[PET-MAD-S 1.6 (machine-learned potential)] HfN4Ti2V (space group Pmm2): K0 = 262 GPa